1. Y₄AsS₂(001) surface (Cmcm, No. 63): r²SCAN work function 3.07 eV
2. Rb2HgAsBr6 (Fm-3m), (110) surface: r²SCAN work function 5.06 eV
3. U₂Co₃Si(112̄2) surface (P6₃/mmc, No. 194): r²SCAN work function 3.57 eV
4. AlZr₃N₂(101̄2) surface (P6₃/mmc, No. 194): r²SCAN work function 3.26 eV